DFT results

BaSr₃V₂O₈ (barium strontium vanadium oxide) [Amm2, #38] was studied in vdW-DF (remark: doubtful: it includes the strain energy of another functional's geometry), where its energy of formation equals -3.0 eV/atom.
intermetallic TiNb₃Al₁₂ [Im3̄m, #229] was studied in LDA, where its density of states within about 0.4 eV of the Fermi level equals 0.574 states/eV per atom.
The (100) surface of LaRuPdSi2 [I-4m2] (8.2 Å film) was studied in PBEsol (remark: doubtful), where its density of states within about 0.2 eV of the Fermi level equals 0.621 states/eV per atom.
A Ga_Pb center in CsAgPbF₆ (cesium silver lead fluoride) [P312, #149] (with 25% gallium) was studied in r2SCAN+rVV10, where its net spin moment of the cell equals 1 μB and its largest spin moment on one atom equals 0.290 μB.
Within r2SCAN, intermetallic Ba₂PtGa [R3m, #160] is found to have a lattice constant a of 4.517 Å and a lattice constant c of 26.55 Å.
Within PBEsol, a neutral Pd-on-Zr antisite in ZrPtPd2 [P4/mmm] (32-atom cell) (remark: doubtful: the average over energy may be far from the value at the Fermi level itself, and can even change the other way) is found to have a density of states within about 0.4 eV of the Fermi level of 0.450 states/eV per atom.
The (100) face of Nb₃Ge₂ (niobium germanide) [P4/mbm, #127] (13.6 Å thick film) was studied in HSE06 (remark: doubtful: it includes the strain energy of another functional's geometry), where its surface energy equals 2.3 J/m2.
Within SevenNet-0 (machine-learned potential), intermetallic Rh₂Co₃Ni [P3m1, #156] is found to have a volume of 12 Å³/atom.
Within HSE06, a film, in (100) orientation, of intermetallic CoAu₂Zn₅ (thickness ≈ 8 Å, indices referred to the ordered cell) is found to have a calculated band gap of 0.0 eV.
Within PBEsol, Cs₂RbTcO₄ (cesium rubidium technetium oxide) [I4̄2m, #121] is found to have a mean electron mass of 1.35 m_e.
Within BEEF-vdW, a neutral V_Hf center in intermetallic HfCo₃Al₂ [P3̄m1, #164] (vs. pure elements, 36 atoms/cell) (remark: doubtful: it includes the strain energy of another functional's geometry) is found to have a defect formation energy of 3.2 eV.
the intermetallic WIr₅Al₄ (110) surface [P4/mmm, #123] (8.2 Å thick film) was studied in r2SCAN, where its mean distance to the nearest neighbour equals 2.545 Å, its distance between the film's outermost nuclei equals 6.629 Å and its shortest distance between two atoms equals 2.476 Å.